Computed values

Compound	Symmetry	Case	Functional	Remark	Result
tetragonal GaIn4NAs4	I4mm, #107	-	r2SCAN meta-GGA	doubtful: it includes the strain energy of another functional's geometry	formation energy 0.05 eV/atom
triclinic nickel tantalum oxide Ni3Ta2O8	P-1, #2	-	PBE+U	-	magnetic moment 0.46 μB/atom
orthorhombic intermetallic Zr3Zn	Pmm2, #25	-	DFT (PBEsol)	-	density 6.960 g/cm³; mean distance to the nearest neighbour 2.985 Å; lattice constant a 3.059 Å; lattice constant b 5.006 Å; lattice constant c 5.281 Å; mean distance from the Zr site to its 12 nearest neighbours 3.062 Å
hexagonal tantalum niobium vanadium nitride TaNbVN3	P-6, #174	-	DFT (PBE)	-	lattice constant a 5.133 Å; lattice constant c 2.842 Å; density 9.393 g/cm³; mean distance to the nearest neighbour 2.061 Å; shortest distance from V to its first shell of neighbours 2.101 Å; longest distance from V to its first shell of neighbours 2.101 Å
orthorhombic perovskite barium metatitanate	-	(100) plane strained biaxially by +1.2%	rigid-ion Morse (force field)	doubtful	energy relative to the unstrained cell 2.274 meV/atom; mean in-plane stress, positive in tension 2.340 GPa
orthorhombic tantalum vanadium oxide TaVO5	Pmm2, #25	-	r2SCAN meta-GGA	-	longest distance from O to its first shell of neighbours 2.041 Å
orthorhombic niobium tungsten molybdenum silicide NbWMoSi6	Fmm2, #42	(001) plane strained biaxially by -0.8%	DFT (PBEsol)	-	volume 13.5 Å³/atom
monoclinic scandium gallium oxide ScGa3O6	Cm, #8	-	DFT (PBEsol)	-	formation energy -2.37 eV/atom
sulvanite-type copper niobium sulfide	-	-	HSE06 hybrid DFT	-	computed smallest direct gap 3.189 eV
Co2OSeI2	Pmm2	-	DFT-LDA	-	magnetic moment 0.30 μB/atom
tetragonal magnesium cadmium zinc oxide MgCdZn2O4	I4/mmm, #139	-	PBE+D3	-	electron effective mass 0.18 m_e
rhombohedral AlBAs2	R3m, #160	+1.5% axial strain in the [0001] direction	PBE0@PBE	-	computed smallest direct gap 2.077 eV
DyMnSi3	Cmmm	-	DFT (PBE)	-	volume 17.1 Å³/atom
rhombohedral intermetallic Y2Fe15Ga2	R-3m, #166	-	DFT (PBE)	-	magnetic moment 1.48 μB/atom
trigonal tin oxide Sn2O	P-3m1, #164	-	DFT (PBE)	-	density 7.064 g/cm³; mean distance to the nearest neighbour 2.515 Å; lattice constant a 3.267 Å; lattice constant c 6.443 Å; mean distance from the Sn site to its 3 nearest neighbours 2.515 Å
trigonal Re2Ti2S7Se	P3m1, #156	-	PBE+D3(BJ)	-	volume 17.8 Å³/atom